DFT results

Compound & System & Theory & Remark & Result \\
\hline
EtI adsorbed on hydroxylated α-Al2O3(0001), with 15.3 bridging OH per nm² & coverage 0.73 per nm², intact & r²SCAN+rVV10 & not checked against measurements & electronic adsorption energy ΔE_ads, exothermic negative -0.53 eV \\
thermal ALD of Al3Sc on Al/Sc-terminated Al3Sc(111) from ScCl3, then Al(CH3)3 & doses: 10 Pa for 2 s then 100 Pa for 10 s, with 5 s purges & a mean-field microkinetic model on rev-vdW-DF2 (worse than guessing on published processes) & this model missed its lab check; saturation is unsure, as dense layers rebuild the surface; no growth of Al3Sc, with solid C favoured; that may be false, as this functional puts deposition too far uphill; the co-reactant alone keeps depositing its own metal & net Al atom uptake per ALD cycle at 400 °C 0.74 atoms/nm²; net Sc atom uptake per ALD cycle at 400 °C 0.00 atoms/nm² \\
the aqueous cleavage of the Si-Si bond of SiH(SiH3)2-SiH3 (a cluster model of silicon) by water (helped by HF) & 3 further explicit waters, etchant at 1 mol/L, direct path with no adduct & r²SCAN-D4/SMD//B3LYP-D4 & this method missed its lab check; the change with temperature is unreliable & log10 of the Eyring rate constant per bond (s⁻¹) at 80 °C and 1 M etchant -10.5 \\
amorphous In-Ga-Zn oxide (In:Ga:Zn = 10:1:1) & In atom (bonded to 5 O at 2.08 to 2.17 Å), defect-free, quenched sample 4 & r²SCAN with semicore states & such values missed their lab check, which had only other elements; a learned potential made the glass & ¹¹⁵In NMR quadrupolar coupling parameter C_Q 210 MHz \\
HfO2(-111) (monoclinic, hydroxylated, 2.3 terminal OH nm⁻² + 2.3 bridging OH nm⁻²) & Cl atom (bonded to Al, and to Hf of the surface; one of 2 alike) of intact adsorbed AlCl3, coverage 0.76 per nm² & PBEsol ΔSCF on r²SCAN+rVV10 geometries & its lab check passed, but had no case like this & Cl 2p3/2 core ionization energy (relative to the vacuum level of the surface with no adsorbate, calibrated using one experimental peak) 203.82 eV \\
SnO2 (P42/mnm) doped on the Sn site at an atomic ratio Ta/(Ta+Sn) of 6.25% (1.7×10²¹ cm⁻³) & periodic array of neutral dopants, at the undoped r2SCAN lattice, no spin-orbit coupling & LAK on r²SCAN geometries & not checked against measurements; dopant states pin the Fermi level, so the carrier count is an estimate & mean energy of the second-lowest Ta d level in the conduction band (above the valence band edge) 3.78 eV; bottom of the second-lowest Ta d level in the conduction band (above the valence band edge) 3.68 eV; top of the second-lowest Ta d level in the conduction band (above the valence band edge) 3.82 eV; filling of the second-lowest Ta d level in the conduction band 1 %; share on Ta of the second-lowest Ta d level in the conduction band 64 % \\
the gas-phase reaction Al(CH3CH(CH3)O)(CH3)2 + cyclo[CH2SiH2CH2SiH2] → Al(CH2SiH2CH2SiH2CH3)(CH3CH(CH3)O)(CH3) & second reactant: a molecular model of a carbosilane ring of two Si; surface modeled: a low-k organosilicate & r²SCAN-D4//ωB97X-D3(BJ) & not checked against measurements; the new group bends back onto the metal, which a surface may not allow & ΔH_rxn at 298 K -118.9 kJ/mol \\
a-SiO2 with a surface OH coverage of 4.1 per nm² & reaction OH* + AcOH → OAc* + H2O (AcOH = acetic acid), 1.45 nm² cell, gas at 10 Pa & transition-state theory on rev-vdW-DF2//r²SCAN+rVV10 & this method missed its lab check on sticking probabilities; one patch of a glass that a learned potential made; the slab has a lower form & log10 of the net rate per site in s⁻¹ at 150 °C, for this reaction in the absence of competing ones -1.7; log10 of the net rate per site in s⁻¹ at 250 °C, for this reaction in the absence of competing ones -1.6; log10 of the net rate per site in s⁻¹ at 350 °C, for this reaction in the absence of competing ones -1.6; log10 of the net rate per site in s⁻¹ at 450 °C, for this reaction in the absence of competing ones -1.5 \\